Task: estimate the DFT (r2SCAN) result for hafnium(IV) oxide (HfO2) in P2_1/c (monoclinic baddeleyite phase, a < b < c, β = 100°, [101] tension, all other stress components relaxed).
Answer: true stress at 6.2% elongation 9.23 GPa and true stress at 7.5% elongation 7.02 GPa

Task: estimate the r2SCAN ΔSCF on r2SCAN+rVV10 geometries result for a C atom (bonded to 3 H and C; one of 2 alike) of intact adsorbed acetone on clean CoSi2(111) surface with Si–Co–Si trilayer termination (surface coverage 0.91 nm⁻²) (remark: its lab check passed, but had no case like this; a bond of the surface opens).
Answer: C 1s core-electron binding energy (CEBE) from E_F on a scale anchored to one measured line 284.13 eV

Task: estimate the HSE06 on r2SCAN geometries result for an In atom (bonded to 5 O; 2.69 Å from the defect) at an O vacancy (charge +2; the missing O was bonded to 3 In and 1 Zn; nearest metals In at 2.2 Å, In at 2.6 Å, Zn at 2.7 Å, In at 2.7 Å and In at 3.3 Å) in amorphous mixed oxide of indium, gallium and zinc in the atomic proportions 2:1:1 (remark: such values missed their lab check, which had only other elements; a learned potential made the glass; includes a lasting rearrangement of the glass).
Answer: ¹¹⁵In nuclear quadrupole coupling constant (C_Q) 259 MHz

Q: What does HSE06 (partly with r2SCAN force constants) + T-matrix and Boltzmann transport give for an interstitial Ni atom (Ni(i)) in diamond (carbon) (uncharged defects, concentration 1×10^20 cm^-3) (remark: the same calculation in r2SCAN missed its lab check; from a small supercell, whose images affect the defect strongly; rough, as an atom is too loosely held to be harmonic)?
A: The κ_L (300 K, massless defect, IFC perturbation only) is 482 W/(m K).

Task: estimate the r2SCAN ΔSCF on r2SCAN+rVV10 geometries result for a surface Zr atom (bonded to 6 O and H, and to C of the adsorbate; 1.5 Å below the adsorbate-free surface's top heavy atom) beside intact adsorbed Hf(NEtMe)4 on clean (-111) face of ZrO2 in the monoclinic phase (surface coverage 0.75 nm⁻²) (remark: its lab check passed, but had no case like this; its calibration, in a metal, may not carry over; less sure, as electrons probably drifted into a level that the hole pulls down; less sure for a transition metal in a compound).
Answer: E_B(Zr 3d5/2) (adsorbate-free surface E_vac = 0, calibrated to one experimental line) 186.63 eV

Task: estimate the DFT (r2SCAN) result for 3C-SiC (F-43m) with Ga on 3.12% of the Si sites (1.5×10²¹ cm⁻³) (periodic array of neutral dopants, at the undoped r2SCAN lattice, no spin-orbit coupling) (remark: not checked against measurements).
Answer: depth of the Fermi level below the VBM 0.136 eV and conduction band minimum relative to the Fermi level 1.831 eV

Q: What does r2SCAN+rVV10 give for the reaction SiH2* → SiH* + H* (decomposition of an adsorbed fragment; the group's H moves to a surface Ge atom that is two bonds from its site) bridging the two atoms of one dimer (Ge and Ge) on otherwise clean Ge(001)-2×1 with an in-plane strain of −1.5% (2.48 nm² supercell)?
A: The change in activation barrier due to zero-point energy is -0.11 eV and the zero-point energy correction to the reaction energy is -0.02 eV.

Q: What does DFT (r2SCAN) give for a Ga atom (bonded to 4 O; to 5 O without the defect; 2.34 Å from the defect) at an O vacancy holding two H (charge +2; as one H on metal and a hydroxyl; the missing O was bonded to 1 In and 2 Ga; nearest metals Ga at 1.6 Å, In at 2.1 Å, Ga at 2.7 Å, Ga at 3.0 Å and In at 3.2 Å) in amorphous In-Ga oxide (In:Ga = 1:1) (remark: not checked against measurements; a learned potential made the glass; without the cell's charged background, about 0.2 eV higher per unit of positive charge; with the core hole its sign may differ)?
A: The Ga 1s XPS binding energy shift (initial-state approximation) referenced to the mean of all Ga sites in the defect-free film is 0.13 eV and the initial-state Ga 1s core-level shift (CLS) from the same atom's binding energy in the pristine structure is 0.40 eV.

Q: What does hybrid DFT (HSE06) give for a Li-for-Mg substitution (Li(Mg)) in rock-salt magnesium monoxide (global-minimum configuration found for each charge state) (remark: not checked against measurements)?
A: The relaxation volume in charge state +1 with the Fermi level at the valence band maximum is 1.6 Å^3 and the relaxation volume of the defect with charge +1, electron chemical potential at the CBM is 11.9 Å^3.

Q: What does DFT (LDA) give for wz-AlN:Mg,Ti with 16.7% Mg and 16.7% Ti as percentages of all cation sites ((0001) film, -3% biaxial strain, one Al32Mg8Ti8N48 SQS, single-domain) (remark: not checked against measurements)?
A: The stiffness tensor element c11 is 360 GPa, the stiffness tensor element c12 is 173 GPa, the stiffness tensor element c13 is 132 GPa, the stiffness tensor element c33 is 336 GPa and the stiffness tensor element c44 is 79 GPa.

Q: What does rev-vdW-DF2 give for one titanium atom incorporated on the nickel sublattice of NiAl at 2.1 Å below the Al/Ni-terminated (110) face (remark: this method missed its lab check on pure metals)?
A: The Ti-for-Ni substitutional energy E_subst (reference states: pure solid Ti, pure ferromagnetic solid Ni) is 1.38 eV and the seg. energy (ref. like site at depth 4.2 Å, negative favors this site) is -0.24 eV.

Task: estimate the transition-state theory on rev-vdW-DF2//r2SCAN+rVV10 result for the reaction Mo(CO)6 → Mo(CO)6* (between the inhibitors) at a full inhibitor layer of bis(dimethylamino)dimethylsilane (bound by SiMe2(NMe2)2 → SiC4H12N* + C2H6N*; 1.3 per nm²) on bare (110) face of tungsten (in-plane cell area 1.48 nm², pressure of the gas 10 Pa) (remark: not checked against measurements; from a constrained structure, not a true saddle; the inhibitors move aside, over an unknown barrier; the top may be a constrained point on the way into the layer; with estimated vibrations).
Answer: Arrhenius activation energy for reaction from the adsorbed state (250 °C) 0.38 eV, decadic logarithm of the rate coefficient in s⁻¹ for reaction out of the adsorbed state at 250 °C 6.7, log10 of the reverse rate constant in s⁻¹ at 250 °C -13.6 and base-10 logarithm of the reactive sticking coefficient, 250 °C -7.4

Q: What does ωB97X-D3(BJ) give for the product complex for the gas-phase ligand-exchange reaction PtF6 + BH3 → PtHF5 + BH2F (triplet state)?
A: The separation of the boron and fluorine atoms between which the reaction forms a bond is 1.41 Å and the Mayer bond index of the B-F bond that the reaction creates is 0.88.

Q: What does rev-vdW-DF2//r2SCAN+rVV10 give for the reaction [C2H3O2]* + Ru(tmm)(CO)3 → [C2H3O2]Ru(tmm)(CO)2* + CO (Ru(tmm)(CO)3 = tricarbonyl(trimethylenemethane)ruthenium) at a full inhibitor layer of acetic acid (bound by AcOH + NH2* → C2H3O2* + NH3; 4.3 per nm²) on amorphous Si3N4 with 4.3 NH2 and 4.3 NH per nm² (1.16 nm² cell) (remark: not checked against measurements; its edge-sharing tetrahedra may be unusually reactive; one patch of a glass that a learned potential made; the slab has a lower form)?
A: The ΔE_r for forming the adsorbed products from the non-interacting reactants is 0.90 eV and the reaction energy to the fully separated products, referenced to the separated reactants is 1.01 eV.

Task: estimate the RPBE//rev-vdW-DF2 result for the reaction Mo((CH3)3CN)2(N(CH3)2)2* → Mo((CH3)3CN)2(CH3NCH2)(N(CH3)2)* + H* on Mo(110) precovered with 3.4 N(CH3)2 per nm² (1.75 nm² cell) (remark: the layer rearranges into a higher form than its reference, and a lower one may exist).
Answer: apparent activation energy relative to the gas-phase reactant 6.66 eV

Q: What does HSE06 on r2SCAN geometries give for a Zn atom (bonded to 4 O at 1.90 to 2.12 Å) in amorphous In-Zn mixed oxide with a molar In-to-Zn ratio of 1:3 (pristine, quenched model 4) (remark: such values missed their lab check; a learned potential made the glass)?
A: The C_Q(⁶⁷Zn) is 24.7 MHz.

Task: estimate the ωB97X-D3(BJ) result for gaseous Sn(iPr)⁺ (singlet, cation of: isopropyltin).
Answer: tin–carbon distance (centre to ligand) 2.110 Å

Q: What does rev-vdW-DF2 give for RuCl2(CO)3(a) + H(a) → RuCl(CO)3(a) + HCl(a) on CsCl-type RuSi(110) (Ru/Si-terminated) (remark: this method missed its lab check)?
A: The E_TS − E_IS, with the reactants adsorbed separately as the initial state is 1.00 eV.

Q: What does CCSD(T)//ωB97X-D3(BJ) give for the gas-phase dissociation H3PO4 → PO(OH)2 + OH (parent molecule: phosphoric acid) (remark: not checked against measurements)?
A: The dissociation energy at 0 K is 5.21 eV.

Task: estimate the B3LYP-D4/C-PCM result for the transition state in the aqueous oxidation of the Ge-Ge bond of GeH3-GeH3 (a cluster model of germanium) by peracetic acid (3 further explicit waters, etchant at 1 mol/L, one-step oxidation; at this point: 2 Ge-O bonds form, Ge-Ge breaks and O-O breaks).
Answer: distance between the central Ge and the leaving Ge 2.600 Å, absolute value of the imaginary frequency 542 cm-1, d(Ge–O) of the forming bond 2.416 Å and ∠(forming bond, bond to LG) 56 degrees

Task: estimate the ωB97M-V//ωB97X-D3(BJ) result for the gas-phase dissociation InH3(PH3)⁺ (in loosely held pieces) → InH2(PH3)⁺ + H (remark: not checked against measurements).
Answer: dissociation energy at 0 K 1.48 eV

Q: What does hybrid DFT (HSE06) give for polar orthorhombic (Pca21) ZrO2 with La on 3.12% of the cation sites and Nb on 3.12% of the cation sites (zero external stress, one Zr30LaNbO64 SQS supercell, one domain, index 1 for the long axis and 3 for the polar axis, pointing along P relative to fluorite) (remark: not checked against measurements)?
A: The piezoelectric strain constant d33 is -1.9 pm/V, the piezoelectric strain constant d31 is -6.4 pm/V, the piezoelectric strain constant d32 is -2.2 pm/V, the piezoelectric strain constant d15 is -4.8 pm/V, the piezoelectric strain constant d24 is 8.0 pm/V and the effective piezoelectric coefficient d33,f of a clamped film along c is -4.10 pm/V.

Q: What does LAK ΔSCF on r2SCAN geometries give for a Zn atom (with a share of the trapped electrons; neighbours O at 1.94, 2.00 and 2.36 Å; nearest metal Ga at 2.42 Å; 1.54 Å from the defect) at an O vacancy (charge 0; the missing O was bonded to 1 Ga and 3 Zn; nearest metals Ga at 1.5 Å, Zn at 1.5 Å, Zn at 2.6 Å, Zn at 2.7 Å and Ga at 3.6 Å) in a-InGaZnO4 (remark: not checked against measurements; a learned potential made the glass)?
A: The zinc 2p core-level binding energy minus its mean value in the film without defects is 0.41 eV.

Q: What does HISS + transition-state theory with a kT/h prefactor give for Si dangling bond back-bonded to one Ge, one O and one Si near the interface of HfO2/SiO2 on Si0.75Ge0.25(001) pseudomorphically strained to Si (0.6 Å into the Si0.75Ge0.25 from interface 1, the upper (001) face of Si0.75Ge0.25 against SiO2, total charge 0, reaction: among the atoms of Si-Cl + H2O, a step that breaks Si-Cl and O-H and forms Si-O, Hf-Cl and O-H) (remark: one path at one site in one model; a more direct path may be much lower; not checked against measurements)?
A: The log10 k_f (k_f in s⁻¹, ZPE-corrected) at 125 °C is -10.7, the log10 k_f (k_f in s⁻¹, ZPE-corrected) at 400 °C is -0.8, the base-10 logarithm of the reverse rate constant (s⁻¹) including zero-point energy at 125 °C is -38.6 and the base-10 logarithm of the reverse rate constant (s⁻¹) including zero-point energy at 400 °C is -17.3.

Q: What does detailed balance with unit sticking on RPBE//rev-vdW-DF2 give for TaBr4 adsorbed on the Al-terminated Al3Ta(110) surface (remark: the same calculation in rev-vdW-DF2 missed its lab check on binding energies)?
A: The log10(k_des/s⁻¹) at 200 °C is -1.2, the log10(k_des/s⁻¹) at 300 °C is 2.2 and the log10(k_des/s⁻¹) at 400 °C is 4.5.

Q: What does hybrid DFT (HSE06) give for near-interfacial V_O defect with one N atom added, a-SiO2 on a-InGaZnO4, model #2 (0.5 Å into the a-SiO2 from interface 2) (remark: one site in one model; this method missed its lab check)?
A: The isotropic N-14 hyperfine coupling constant of the atom with the largest spin density, charge state +3 is 43.8 MHz.

Q: What does r2SCAN+rVV10 give for the etch step (*O)2SiF2 + HF(g) + NH3(g) → (*O)SiF3 + *OH + NH3(g) (HF breaking the Si-O back bond, with NH3 as the proton's relay) on a-SiO2 with 4.1 F atoms/nm² (cleavage of the 1.61 Å bond of the Si initially coordinated by F at 1.56 and 1.58 Å and O at 1.60 and 1.61 Å, cell area 1.45 nm²) (remark: one patch of a glass that a learned potential made; one site of one small amorphous model; the surface is metastable, as it has a lower form)?
A: The ΔE_ZPE (separated reactants → separated products) is 0.08 eV.

Task: estimate the PBEsol on r2SCAN geometries result for an extra Ru atom in amorphous Ni50Zr50 (relaxed from the largest voids, mean over sites) (remark: not checked against measurements; a learned potential made the glass; other atoms move most in some hops; some hops don't start from their lowest state).
Answer: solution energy at the saddle point of the lowest-barrier hop, relative to bulk Ru 0.60 eV

Q: What does DFT (r2SCAN) give for wz-AlN:Ca,Si with 8.33% Ca and 8.33% Si as percentages of all cation sites ((0001) film, biaxial strain ε = +1%, one quasi-random cation arrangement in an Al40Ca4Si4N48 cell) (remark: not checked against measurements)?
A: The longitudinal bulk acoustic wave velocity along the c axis, open circuit is 10.30 km s⁻¹.

Task: estimate the PBE0-D3(BJ)//ωB97X-D3(BJ) result for gaseous Ir(O2CH)2⁺ (triplet, cation of: bis(formato)iridium) (remark: the singlet is spin-contaminated, so the true gap is probably about twice this).
Answer: ΔE_elec(singlet − triplet) 0.25 eV

Task: estimate the scalar-relativistic PBE0 result for an isolated neutral Mg–Cr atom pair (lowest-lying state found, central collision (b = 0), energy in the centre-of-mass frame) (remark: not checked against measurements).
Answer: minimum internuclear distance at a collision energy of 1000 eV 0.4222 Å and minimum internuclear distance at a collision energy of 3000 eV 0.2726 Å

Task: estimate the DFT (r2SCAN) result for vacancy-compensated antipolar Pbca-ZrO2 (6.25 cation% La, 3.12 cation% Ge, 1.56% of O sites vacant) (zero pressure, one Zr29La2GeO63 SQS) (remark: not checked against measurements).
Answer: ΔE relative to the polar Pca2_1 phase -2.9 meV per formula unit